compound & symmetry & system & method & remark & result \\
\hline
Si & - & defect pair of a substitutional Au dopant and a substitutional Al dopant (Au$_{Si}$–Al$_{Si}$), total magnetic moment 2 μB for q = 0 and 1 μB for q = -1 & DD-r2SCAN & the spin is unsure; such values missed their lab check & vertical emission energy for radiative electron capture at charge state 0 0.43 eV; vertical excitation energy from the defect level to the CBM, initial charge state -1 0.70 eV; vertical luminescence energy for valence-band hole capture, initial defect charge -1 0.45 eV; vertical hole photoionization energy of the defect in charge state 0 0.71 eV \\
baddeleyite-type HfO$_2$ & - & C substitutional on O (C$_{O}$), O site in a shell of 3 Hf, mean radius 2.08 Å, charge states +4 and +3 with net moments of 0 μB and 1 μB respectively, the +4 state being metastable & DD-r2SCAN & it has rearranged away from the named sites; the host also self-traps holes; such values missed their lab check & vertical luminescence energy for valence-band hole capture, initial defect charge +3 1.33 eV; vertical hole photoionization energy of the defect in charge state +4 4.18 eV \\
α-Al2O3 & R-3c & P on O's site, net spin 1 μB at charge +4 and 0 μB at charge +3 & HISS & it has rearranged away from the named sites; an unsure charge correction; such values missed their lab check & vertical emission energy for radiative electron capture at charge state +4 3.91 eV; vertical excitation energy from the defect level to the CBM, initial charge state +3 7.61 eV; vertical luminescence energy for valence-band hole capture, initial defect charge +3 1.84 eV; vertical hole photoionization energy of the defect in charge state +4 5.54 eV \\
zinc-blende Si$_{0.5}$Ge$_{0.5}$ & - & Zn interstitial (Zn$_{i}$), ordered alloy, total magnetic moment 1 μB for q = +1 and 0 μB for q = 0 & HSE06 & such energies were too low in their lab check & vertical emission energy for radiative electron capture at charge state +1 0.53 eV; vertical excitation energy from the defect level to the CBM, initial charge state 0 0.56 eV; vertical luminescence energy for valence-band hole capture, initial defect charge 0 0.53 eV; vertical hole photoionization energy of the defect in charge state +1 0.56 eV \\
4H-SiC & P63mc & interstitial Ag, net spin 1 μB at charge +2 and 0 μB at charge +1, in a metastable form at charge +1 & DD-r2SCAN & such values missed their lab check & vertical emission energy for radiative electron capture at charge state +2 2.45 eV; vertical excitation energy from the defect level to the CBM, initial charge state +1 3.07 eV; vertical luminescence energy for valence-band hole capture, initial defect charge +1 0.43 eV; vertical hole photoionization energy of the defect in charge state +2 1.05 eV \\
β-Si3N4 & P63/m & interstitial Ag, net spin 0 μB at charge +1 and 1 μB at charge 0 & DD-r2SCAN & such values missed their lab check & vertical emission energy for radiative electron capture at charge state +1 0.92 eV; vertical excitation energy from the defect level to the CBM, initial charge state 0 2.64 eV; vertical luminescence energy for valence-band hole capture, initial defect charge 0 4.31 eV; vertical hole photoionization energy of the defect in charge state +1 6.03 eV \\
Ge & - & substitutional Se dopant (Se$_{Ge}$), total magnetic moment 1 μB for q = +1 and 0 μB for q = 0 & HSE06 & such energies were too low in their lab check & vertical emission energy for radiative electron capture at charge state +1 0.20 eV; vertical excitation energy from the defect level to the CBM, initial charge state 0 0.22 eV; vertical luminescence energy for valence-band hole capture, initial defect charge 0 0.57 eV; vertical hole photoionization energy of the defect in charge state +1 0.59 eV \\
cubic diamond (C) & - & substitutional As dopant (As$_{C}$), total magnetic moment 0 μB for q = +1 and 1 μB for q = 0 & HSE06 & such energies were too low in their lab check & vertical emission energy for radiative electron capture at charge state +1 0.11 eV; vertical excitation energy from the defect level to the CBM, initial charge state 0 0.33 eV; vertical luminescence energy for valence-band hole capture, initial defect charge 0 4.96 eV; vertical hole photoionization energy of the defect in charge state +1 5.18 eV \\